interstitial F at the metastable form of the coincidence interface of C54 TiSi2(001) with N-terminated TiN(111), one solute atom per 1.38 nm², matched at 7:19 surface cells, rotated by 4.2°, TiN strained by -3.1% and -3.6%, with a the shortest axis and c the longest by r²SCAN (remark: not checked against measurements; an idealized interface, with no sites tried inside the TiN; the clean interface may be only metastable; the fracture surfaces are metastable; the host has moments that may be an artifact; the conductor would break within itself first) -> EFS^seg, bulk TiSi2 interstitial site to TiSi2 fracture surface (negative if bound) -5.86 eV